Calculated properties

Task: estimate the DFT (r2SCAN) result for Na2Cu3Ge4O12 (P-1).
Answer: rms displacement along one axis at 298 K (Na) 0.121 Å, rms displacement along one axis at 298 K (Cu) 0.090 Å, rms displacement along one axis at 298 K (Ge) 0.080 Å and rms displacement along one axis at 298 K (O) 0.105 Å

Q: What does DFT (r2SCAN) give for LaFe4P12 (Im-3)?
A: The rms displacement along one axis at 298 K (La) is 0.070 Å, the rms displacement along one axis at 298 K (Fe) is 0.050 Å and the rms displacement along one axis at 298 K (P) is 0.060 Å.

Task: estimate the DFT (r2SCAN) result for PtGaO4 (I41md).
Answer: rms displacement along one axis at 298 K (Pt) 0.046 Å, rms displacement along one axis at 298 K (Ga) 0.062 Å and rms displacement along one axis at 298 K (O) 0.070 Å

Q: What does DFT (r2SCAN) give for Zr3Fe2Si3 (Cmcm)?
A: The rms displacement along one axis at 298 K (Zr) is 0.064 Å, the rms displacement along one axis at 298 K (Fe) is 0.068 Å and the rms displacement along one axis at 298 K (Si) is 0.069 Å.

Task: estimate the DFT (r2SCAN) result for InGeO3 (P-31m).
Answer: rms displacement along one axis at 298 K (In) 0.075 Å, rms displacement along one axis at 298 K (Ge) 0.066 Å and rms displacement along one axis at 298 K (O) 0.084 Å

Q: What does r²SCAN+rVV10 give for Gd7CoI12 (P1)?
A: The rms displacement along one axis at 298 K (Gd) is 0.111 Å, the rms displacement along one axis at 298 K (Co) is 0.094 Å and the rms displacement along one axis at 298 K (I) is 0.135 Å.

Q: What does DFT (r2SCAN) give for Sr2Hf7O16 (R-3)?
A: The rms displacement along one axis at 298 K (Sr) is 0.070 Å, the rms displacement along one axis at 298 K (Hf) is 0.055 Å and the rms displacement along one axis at 298 K (O) is 0.072 Å.

Task: estimate the DFT (r2SCAN) result for MnV2Se4 (C2/m).
Answer: rms displacement along one axis at 298 K (Mn) 0.101 Å, rms displacement along one axis at 298 K (V) 0.080 Å and rms displacement along one axis at 298 K (Se) 0.082 Å

Q: What does DFT (r2SCAN) give for Mg2MnN2 (C2/m)?
A: The rms displacement along one axis at 298 K (Mg) is 0.075 Å, the rms displacement along one axis at 298 K (Mn) is 0.074 Å and the rms displacement along one axis at 298 K (N) is 0.072 Å.

Task: estimate the r²SCAN+rVV10 result for Ag3CuI4 (I-42m).
Answer: rms displacement along one axis at 298 K (Ag) 0.248 Å, rms displacement along one axis at 298 K (Cu) 0.207 Å and rms displacement along one axis at 298 K (I) 0.192 Å

Q: What does r²SCAN+rVV10 give for BaAl2SnS6 (C2/c)?
A: The rms displacement along one axis at 298 K (Ba) is 0.110 Å, the rms displacement along one axis at 298 K (Al) is 0.098 Å, the rms displacement along one axis at 298 K (Sn) is 0.106 Å and the rms displacement along one axis at 298 K (S) is 0.105 Å.

Task: estimate the DFT (r2SCAN) result for CaNi4B (P6/mmm).
Answer: rms displacement along one axis at 298 K (Ca) 0.087 Å, rms displacement along one axis at 298 K (Ni) 0.084 Å and rms displacement along one axis at 298 K (B) 0.078 Å